Computed values

Al3MoTi2 (space group Cmmm) by DFT-r2SCAN → mean interband ε2 from 800 to 2500 nm 36
Ni2TaTe2 (space group Pnma) by r²SCAN+rVV10 → plasma frequency 2.81 eV, rms Fermi velocity 3.56 ×10⁵ m/s, resistivity times mean free path 23.6 ×10⁻¹⁶ Ω m², lowest plasma frequency 0.56 eV, highest plasma frequency 3.65 eV, resistivity times mean free path along best axis 14.1 ×10⁻¹⁶ Ω m²